Computed values

Crystal; System; Functional; Remark; Distance from the attacked Si to the molecule's S [Å]
porous organosilicate glass (SiCOH) with a CH3:Si ratio of 2:3 (Si27C18O45H54 model); reaction Si-CH3 + H2S → Si-SH + CH4 of one molecule with one Si-CH3 bond, in the cleavage product of one 1.84 Å bond selected for a low-lying TS, attacked Si originally coordinated to 3 O and 1 C, departing C to 3 H and 1 Si at 111°, 111° and 112° relative to that bond; r²SCAN+rVV10; the glass is a bond-switching model; 2.12